Calculated properties

SnS2 [R-3m], Ta substituting for Sn (site 2 of 2), 1 in 12; DFT-LDA (remark: doubtful: it includes the strain energy of another functional's geometry); substitution energy -1.4 eV
Ti₂MoAu [P4/mmm, no. 123], neutral titanium-on-molybdenum antisite (Ti_{Mo}), simulation box of 32 atoms; r2SCAN meta-GGA; average outward displacement of the defect's nearest neighbors 0.065 Å; maximum atomic displacement in the host lattice 0.066 Å
La₂W₂O₉ [P-1, no. 2], scandium-on-lanthanum substitution (Sc_{La}) (site 1 of 2), site fraction 1/4; r2SCAN meta-GGA; substitution energy 2.2 eV
IrPtNi₃Al₅ [P4mm, no. 99]; SevenNet-0 (machine-learned potential); cell volume per atom 13 Å^3/atom
(0 1 0)-oriented CsPdTe surface [C2/m, no. 12], 6.9 Å thick layer; HSE06 hybrid DFT; calculated band gap 1.0 eV
HfSnS₂Te₂ [P3m1, no. 156], neutral tin-on-hafnium antisite (Sn_{Hf}), 24-atom supercell, referenced to the pure elements; optB88-vdW; E_f 3.5 eV
VInSbF6 [P3]; r2SCAN meta-GGA; highest spin moment of any atom 2.360 μ_B
PtAuGa₂ [P-3m1, no. 164]; HSE06 hybrid DFT; electronic DOS in a window of about ±0.4 eV centered on the Fermi energy 0.303 states/eV per atom
InGa₄Bi, (11-20) slab, thickness: approx. 7 Å; DFT (PBEsol); a-axis lattice constant 6.630 Å; b-axis length 8.287 Å; average nearest-neighbour interatomic distance 2.855 Å; vertical distance between the top and bottom atoms 4.969 Å
Sc₄IrCo₂ [R-3m, no. 166]; DFT (PBEsol); electronic DOS in a window of about ±0.2 eV centered on the Fermi energy 0.626 states/eV per atom; polycrystalline shear modulus in the Voigt-Reuss-Hill approximation 44.05 GPa; VRH-averaged elastic modulus E 116.7 GPa; single-crystal elastic constant C11 171.6 GPa; single-crystal elastic constant C12 81.11 GPa; single-crystal elastic constant C13 86.33 GPa
K₃TiCl₆ [R-3, no. 148]; HISS; calculated band gap 4.2 eV
Hg₄S₂SeTe [Amm2, no. 38]; PET-OMat-S (machine-learned potential); Θ_D (elastic) 144.6 K
Ta₄Nb₂C₃ [P31m, no. 157], neutral interstitial nitrogen (Nᵢ), 27-atom supercell, referenced to the pure elements; r2SCAN meta-GGA; E_f -1.8 eV
ordered Ga₀.₅Al₀.₅P [P3m1, no. 156], lead-on-aluminum substitution (Pb_{Al}) (site 3 of 4), site fraction 1/16; B3PW91; calculated HOMO-LUMO gap 0.000 eV
rhombohedral lanthanum gallium oxide [R-3c, no. 167], mercury-on-gallium substitution (Hg_{Ga}), site fraction 1/6; r2SCAN meta-GGA; a-axis lattice constant 5.613 Å; lattice constant c 13.59 Å; average nearest-neighbor distance at the 6-coordinate dopant site 2.198 Å; relative change in volume per atom 4.808 %
EuHCl [P4/nmm]; r2SCAN meta-GGA; highest spin moment of any atom 6.577 μ_B
Ru3NiAl6 [Amm2], (010) surface, 4.3 Å film; r2SCAN meta-GGA; average nearest-neighbour interatomic distance 2.495 Å; height difference between the highest and lowest nuclei in the film 2.437 Å; shortest interatomic distance 2.445 Å
Ga₅AlN₄P₂ [P3, no. 143]; BLYP+D3; calculated largest spacing between adjacent energy levels near the Fermi level 0.539 eV; calculated HOMO-LUMO gap 0.539 eV
La₄PdPt₃P₂As₂O₄ [Fmm2, no. 42]; MS-B86bl; electronic DOS in a window of about ±0.4 eV centered on the Fermi energy 0.377 states/eV per atom
Nb₂VAu₂ [I4/mmm, no. 139], neutral vanadium-on-gold antisite, simulation box of 25 atoms; HSE06 hybrid DFT; electronic DOS in a window of about ±0.4 eV centered on the Fermi energy 0.561 states/eV per atom
(1 0 0)-oriented ordered Ta₀.₅Nb₂.₅W surface [I4/mmm, no. 139], 11.4 Å thick layer; SG4; calculated band gap 0.0 eV
LaYGaAl [F-43m, no. 216], neutral lanthanum-on-yttrium antisite (La_{Y}), simulation box of 32 atoms; r2SCAN meta-GGA; average outward displacement of the defect's nearest neighbors 0.057 Å; maximum atomic displacement in the host lattice 0.060 Å
Se (elemental selenium) [Cmcm, no. 63], (1 1 0) surface, 8.7 Å thick layer; HSE06 hybrid DFT (remark: doubtful: it includes the strain energy of another functional's geometry); surface energy γ 0.1 J/m²; vs measured: Se (P3121): mean surface energy 0.291 J/m² (sessile drop)
Cr₂Pd₂Ag₃Au [Fmmm, no. 69]; SevenNet-l3i5 (machine-learned potential) (remark: doubtful: it relaxed to a cell whose proportions differ from the given one's by over 8%); polycrystalline shear wave velocity 1.907 km/s; Θ_D (elastic) 249.2 K
(0 1 0)-oriented Y₃Sc₇ surface [C2/m, no. 12], 7.0 Å thick layer; DFT-LDA; electronic DOS in a window of about ±0.2 eV centered on the Fermi energy 2.471 states/eV per atom
Ta2Ru3Rh3 [Pm]; HSEsol; cell volume per atom 14 Å^3/atom
Ga2SSe2 [Cm]; HSE06 hybrid DFT; calculated min. direct gap 1.788 eV
ScNiZn₄ [Pmma, no. 51], manganese-on-scandium substitution (Mn_{Sc}), site fraction 1/4; r2SCAN meta-GGA; substitution energy 1.7 eV
Hg2MgZnSe4 [I-4]; OFR2; cell volume per atom 26 Å^3/atom
Ba3Pt7Sn2 [C2/m], neutral Pt vacancy (6-fold site), 36-atom cell, from the pure elements; HSE06 hybrid DFT (remark: doubtful: it includes the strain energy of another functional's geometry); E_f 2.3 eV
TaMoS2Se2, I substituting for S (next to 2 Mo and 1 Ta) in a sheet, 1 in 12; HSE06 hybrid DFT; substitution energy 0.3 eV
NbW2Mo4 [Fmmm]; r2SCAN-L; electronic DOS in a window of about ±0.2 eV centered on the Fermi energy 0.475 states/eV per atom